tetragonal intermetallic NiCuAl2 (space group P4/mmm), -3% biaxial strain in the (110) plane by DFT (PBE) → lowest q = 0 optical phonon frequency ν_opt (minus sign if imaginary) 140.5 cm-1